crystal & system & functional & remark & wave number (harmonic) [cm⁻¹] \\
\hline
α-cristobalite SiO$_2$(101) with a single-silanol density of 4.9 nm⁻² & band of the rock of CH3 bonded to C (the 3rd highest in wavenumber of 5 such; one mode per cell) at the reacting site after the step O-HfCl3* + tBuOH → O-HfCl2(OtBu)* + HCl (earlier: HfCl4 binds at O-H and loses Cl as HCl), 1.6 nm² cell & rev-vdW-DF2 & such values missed their lab check in r2SCAN+rVV10; the product may have lower forms & 932 \\